Calculations on substitutional fluorine on the oxygen site paired with substitutional phosphorus on the silicon site in low quartz (silica) (charge +1, spin 1/2, about C1 symmetry, nucleus: O with 2 Si at 1.62 Å, 2.77 Å from the atom with the most spin) with r2SCAN on HSE06 geometries (remark: this charge is never the stable one) yield a nuclear quadrupole coupling constant of ¹⁷O of -4.93 MHz and a net spin within the atom's Voronoi cell of 0.084 electrons.